DFT results

LAK gives zinc-blende GaN in F-43m an energy relative to the wurtzite structure of 9.72 meV/atom.